According to r2SCAN on HSE06 geometries, the zirconium–calcium complex (Zr_Al–Ca_Al) in w-AlN (charge +1, spin 1/2, about C1 symmetry, nucleus: Ca with 5 N at 2.16 to 2.76 Å, part of the defect, 2.19 Å from the atom with the most spin) (remark: the isotropic part lacks core polarization) has a ⁴³Ca Fermi contact coupling of -10.1 MHz and an anisotropic ⁴³Ca hyperfine constant b (A∥ = a + 2b) of -9.16 MHz.